Ti3GaCN (space group P-3m1), neutral Ti vacancy (next to 6 N), 48-atom cell | DFT (PBEsol) | density of states within about 0.4 eV of the Fermi level: 0.357 states/eV per atom
ordered Sc0.25In0.5Al0.25N (space group Amm2), neutral In self-interstitial, vs. pure elements, 32 atoms/cell | SCAN (remark: doubtful: it includes the strain energy of another functional's geometry) | defect formation energy: 5.36 eV
ordered In0.6Al0.4As0.2Sb0.8 (space group C2) | mBEEF | mean electron mass: 0.05 electron masses
SrPdGa2 (space group R-3m), (11-20) face, 10.8 Å thick | DFT-LDA | density of states within about 0.2 eV of the Fermi level: 0.744 states/eV per atom
3C-AlN, Te-for-Al substitution, substitution level 1/27 | DFT (PBEsol) (remark: doubtful) | net spin moment of the cell: 0.333 μB | largest spin moment on one atom: 0.026 μB
Y5ZrSb6 (space group C2/m) | DFT (r2SCAN) | volume: 28.9 Å³ per atom
ScPdNiGa (space group F-43m), Ti substituting for Sc, 1 in 8 | DFT (PBEsol) | substitution energy: 0.38 eV
B6C (space group R-3m), Ga-for-B substitution (next to 1 C), substitution level 1/48 | DFT (r2SCAN) | substitution energy: 3.62 eV